Calculated properties

compound, space group, system, functional, remark, result
(01-12)-oriented CuGeAsSe surface, No. 160, "AsSe termination above CuGe and, on the other side, CuGe termination above AsSe", r²SCAN, -, averaged surface energy E_surf 0.54 J/m²; mean surface stress (fxx + fyy)/2 (tension positive) 1.1 N/m
(101)-oriented Rh2VSn surface, No. 139, "V termination above Rh and, on the other side, Rh termination above Sn", r²SCAN, -, averaged surface energy E_surf 1.96 J/m²; mean surface stress (fxx + fyy)/2 (tension positive) 0.0 N/m
SrZnBi2, I4/mmm, "(101) surface, ending in Bi over Zn and, on the other side, ending in Bi over Bi and Zn", r2SCAN+rVV10, -, averaged surface energy E_surf 0.58 J/m²; mean surface stress (fxx + fyy)/2 (tension positive) 0.7 N/m
(012)-oriented Ge2SeS surface, No. 26, "S termination above Se and Ge and, on the other side, Se termination above S and Ge", r2SCAN+rVV10, -, averaged surface energy E_surf 0.38 J/m²; mean surface stress (fxx + fyy)/2 (tension positive) 0.1 N/m
NaLiCO3 (sodium lithium carbonate), No. 1, "(011) facet, Li termination above Li and O and, on the other side, Na termination above Na and O", r²SCAN, -, averaged surface energy E_surf 0.62 J/m²; offset of occupied surface levels above the VB edge 0.36 eV; mean surface stress (fxx + fyy)/2 (tension positive) 0.7 N/m
Sr2Pd3CuSn4, P-4m2, "(100) surface, ending in SrPd2Sn2 over SrPdCuSn2 and, on the other side, ending in SrPdCuSn2 over SrPd2Sn2", r²SCAN, -, averaged surface energy E_surf 0.87 J/m²; mean surface stress (fxx + fyy)/2 (tension positive) 1.2 N/m
(001)-oriented double perovskite NaPr2IrO6 surface, -, "2 O termination above NaIr and, on the other side, PrO termination above PrO", r²SCAN, -, averaged surface energy E_surf 1.41 J/m²; mean surface stress (fxx + fyy)/2 (tension positive) 0.3 N/m
MoAl5, R-3c, "(0001) surface, ending in MoAl2 over 3 Al and, on the other side, ending in 3 Al over MoAl2", r²SCAN, -, averaged surface energy E_surf 1.60 J/m²; mean surface stress (fxx + fyy)/2 (tension positive) 4.1 N/m
(011)-oriented NiRu3Al4 surface, No. 47, half a plane of NiAl termination above RuAl, r²SCAN, -, averaged surface energy E_surf 2.72 J/m²; mean surface stress (fxx + fyy)/2 (tension positive) 1.5 N/m
(010)-oriented Ag2CdGeTe3Se surface, No. 8, "AgTe termination above AgTe and, on the other side, CdGeTeSe termination above AgTe", r2SCAN+rVV10, -, averaged surface energy E_surf 0.48 J/m²; mean surface stress (fxx + fyy)/2 (tension positive) 0.8 N/m
(011)-oriented Ca3Al2Si2 surface, No. 71, "Ca termination above Si and, on the other side, Ca termination above Ca and Si", r²SCAN, -, averaged surface energy E_surf 0.99 J/m²; mean surface stress (fxx + fyy)/2 (tension positive) 0.2 N/m
Ag3AuF12, P-1, "(010) surface, ending in 2 F over 2 F and F and, on the other side, ending in Ag2F2 over 2 F", r²SCAN, "The work function lies outside the usual range, so it may be wrong", averaged surface energy E_surf 0.61 J/m²; mean surface stress (fxx + fyy)/2 (tension positive) 0.0 N/m
(101)-oriented WMo3 surface, No. 71, "Mo termination above W and, on the other side, Mo termination above Mo and W", r²SCAN, -, averaged surface energy E_surf 3.50 J/m²; mean surface stress (fxx + fyy)/2 (tension positive) 3.4 N/m
(100)-oriented Ba2IrPtIn4 surface, No. 38, "half a plane of In termination above In and BaIr and, on the other side, half a plane of In termination above BaPt", r²SCAN, -, averaged surface energy E_surf 0.86 J/m²; mean surface stress (fxx + fyy)/2 (tension positive) 0.5 N/m
(110)-oriented CdSnSbAs surface, No. 9, "half a plane of Sb termination above Cd and, on the other side, half a plane of Sb termination above Cd, Sb and Sn", r2SCAN+rVV10, -, averaged surface energy E_surf 0.64 J/m²; mean surface stress (fxx + fyy)/2 (tension positive) 1.5 N/m
(10-10)-oriented Ho3Mn3Ga2Si surface, No. 189, Ho termination above Ga and Mn, r²SCAN, -, averaged surface energy E_surf 1.63 J/m²; mean surface stress (fxx + fyy)/2 (tension positive) 1.4 N/m
BaZnO2 (barium zinc oxide), No. 152, "(0001) facet, half a plane of Ba termination above O", r²SCAN, -, averaged surface energy E_surf 1.03 J/m²; offset of occupied surface levels above the VB edge 0.78 eV; mean surface stress (fxx + fyy)/2 (tension positive) 0.4 N/m
(001)-oriented ZrCuGa2 surface, No. 123, "ZrCu termination above 2 Ga and, on the other side, 2 Ga termination above ZrCu", r²SCAN, -, averaged surface energy E_surf 1.97 J/m²; mean surface stress (fxx + fyy)/2 (tension positive) 2.1 N/m
In4Sn3O12, P1, "(01-1) surface, ending in 2 O over O, O and O and, on the other side, ending in O over O and 3 O", r²SCAN, -, averaged surface energy E_surf 1.08 J/m²; offset of occupied surface levels above the VB edge 0.54 eV; mean surface stress (fxx + fyy)/2 (tension positive) 3.7 N/m
(021)-oriented 6H-perovskite Ba3LaIr2O9 surface, -, "La termination above Ba and, on the other side, BaO termination above BaO and Ba2O6", r²SCAN, -, averaged surface energy E_surf 1.04 J/m²; mean surface stress (fxx + fyy)/2 (tension positive) 0.7 N/m
(01-120)-oriented CdGa4Sb4S surface, No. 160, "Ga4Sb4 termination above CdS and, on the other side, CdS termination above Ga4Sb4", r2SCAN+rVV10, -, averaged surface energy E_surf 0.66 J/m²; mean surface stress (fxx + fyy)/2 (tension positive) 0.5 N/m
(20-1)-oriented perrierite-type Sr4Ti5Si4O22 surface, No. 12, "half a plane of O termination above Sr and O and, on the other side, half a plane of O termination above TiO2", r²SCAN, -, averaged surface energy E_surf 1.18 J/m²; offset of occupied surface levels above the VB edge 0.34 eV; mean surface stress (fxx + fyy)/2 (tension positive) -0.6 N/m
Ta3Al2C, P4132, "(111) surface, ending in Al over Ta3C and, on the other side, ending in 3 Al over 3 Ta", r²SCAN, -, averaged surface energy E_surf 2.61 J/m²; mean surface stress (fxx + fyy)/2 (tension positive) 1.8 N/m
Cd3O2S, Cc, "(33-1) surface, ending in Cd over CdO2S", r²SCAN, -, averaged surface energy E_surf 0.70 J/m²; mean surface stress (fxx + fyy)/2 (tension positive) -0.4 N/m
(0001)-oriented NiGaV3Se8 surface, No. 160, "Ni termination above 3 Se and, on the other side, Ga termination above Se", r²SCAN, -, averaged surface energy E_surf 0.35 J/m²; mean surface stress (fxx + fyy)/2 (tension positive) 0.0 N/m
(100)-oriented Zr3Au2Al surface, No. 227, "4 Zr termination above Zr and, on the other side, Zr termination above 2 Au", r²SCAN, -, averaged surface energy E_surf 1.86 J/m²; mean surface stress (fxx + fyy)/2 (tension positive) 1.3 N/m
(001)-oriented Sc8As4S3 surface, No. 12, "Sc4As3 termination above Sc4AsS3 and, on the other side, Sc4AsS3 termination above Sc4As3", r²SCAN, -, averaged surface energy E_surf 0.69 J/m²; mean surface stress (fxx + fyy)/2 (tension positive) 1.7 N/m
(211)-oriented Y3Ni6Ga2 surface, No. 229, "Y termination above Ni (out of 3 Ni), Ni6Ga (out of Ni6Ga2) and 2 Y and, on the other side, Ga (out of Ni6Ga2) termination above 2 Y, 2 Ni (out of 3 Ni) and 2 Ga", r²SCAN, -, averaged surface energy E_surf 1.69 J/m²; mean surface stress (fxx + fyy)/2 (tension positive) 0.9 N/m
(001)-oriented La4CoSnBi surface, No. 63, "2 La termination above La2CoSnBi and, on the other side, La2CoSnBi termination above 2 La", r²SCAN, -, averaged surface energy E_surf 0.83 J/m²; mean surface stress (fxx + fyy)/2 (tension positive) 0.7 N/m
ZrTi2N, Cmmm, "(110) surface, ending in Zr over Ti and, on the other side, ending in Ti over N", r²SCAN, -, averaged surface energy E_surf 2.38 J/m²; mean surface stress (fxx + fyy)/2 (tension positive) 1.6 N/m
Ba4Mo3O10, I4/mmm, "(101) surface, ending in O over Ba, O, Ba and O and, on the other side, ending in Ba over O, Ba and O", r²SCAN, -, averaged surface energy E_surf 1.22 J/m²; mean surface stress (fxx + fyy)/2 (tension positive) 1.6 N/m
(001)-oriented tetragonal spinel cupric chromite surface, -, "Cu termination above Cr2O4 and, on the other side, Cr2O4 termination above Cu", r²SCAN, -, averaged surface energy E_surf 1.26 J/m²; mean surface stress (fxx + fyy)/2 (tension positive) 1.6 N/m